compound  functional  remark  zero-frequency dielectric constant
amorphous Zr73Hf19Si8 oxide  r²SCAN  a learned potential made the glass  22.0